Simulation summary

| compound | symmetry | case | theory | remark | result |
|---|---|---|---|---|---|
| free pair of neutral boron and barium atoms | - | boron projectile, barium target at rest, energies in the laboratory system, classical scattering by the repulsive branch of the lowest state identified | scalar-relativistic r2SCAN | not checked against measurements | Sn at 108 eV 43.8 eV Å²; Sn at 324 eV 70.9 eV Å²; Sn at 1079 eV 107 eV Å²; Sn at 3236 eV 135 eV Å² |
| addition reaction MoO2Cl2 + N2H4 → MoO(NH2NH)(OH)Cl2 in the gas phase | - | - | PBE0-D3(BJ)//ωB97X-D3(BJ) | not checked against measurements | ΔH‡ (298 K, singlet path, vs. separated reactants) 49.1 kJ/mol |
| SiO2 (amorphous, surface OH: 4.1 nm⁻²) | - | band of the O-H stretch of hydrogen-bonded OH bonded to Si (the higher in wavenumber of 2 such; 2 modes per cell) at the reacting site after the step O-SiHCl2* + H2O → O-SiHCl(OH)* + HCl (earlier: SiHCl3 binds at O-H and loses Cl as HCl), cell area 1.5 nm² | rev-vdW-DF2 | one small patch, and a learned potential made the glass; the product may have lower forms | mean bond distance of the stretching bonds 0.992 angstrom |
| zinc-blende SiGe | F-43m | N on Si's site, an ordered alloy, charge -1, atom: Ge with 3 Si at 2.39 to 2.40 Å and 1 N at 3.05 Å, 3.1 Å from the defect | HSE06 ΔSCF on r2SCAN geometries | such values missed their lab check; metastable, as the same atoms form a lower defect; one k-point can split like atoms by about 0.3 eV | binding-energy shift of the Ge 2p photoemission peak from its position in the defect-free material -1.27 eV |
| amorphous In-Sn-Zn oxide (In:Sn:Zn = 4:1:1) | - | - | r2SCAN meta-GGA | a learned potential made the glass; not checked against measurements | share of linked metal-oxygen polyhedra that share a corner 70 %; share of linked metal-oxygen polyhedra that share an edge 29 %; share of linked metal-oxygen polyhedra that share a face 1 % |
| reaction Ru(C2H5)Cp(CO)2* → Ru(C2H5)Cp(CO)* + CO* on Ru(0001) | - | - | rev-vdW-DF2 | this method missed its lab check | transition-state energy relative to the adsorbed reactant 0.13 eV; ETS relative to the gas-phase reactant -2.68 eV |
| Al(CH3)Cl2_ads on molybdenum (111) | - | - | rev-vdW-DF2 | this method missed its lab check | binding energy to the surface (negative if bound) -3.54 eV; formation energy taking Al(s), CH4(g), HCl(g) and H2(g) as the reference states -5.08 eV |
| oxygen interstitial (O_i) in amorphous Ga-Zn oxide with Ga:Zn = 5:1 | - | at a site where it rests at charge 0 as a peroxide ion, with O bonded to Ga at 1.89 Å, and O bonded to Ga at 1.93 Å, Ga at 1.96 Å, Fermi level at the conduction band minimum, against ½O2 | HISS | a learned potential made the glass; not checked against measurements, and a related check on crystals missed; a single hole may be bound too weakly; one site in one model | ΔEf (charge -1) -0.24 eV |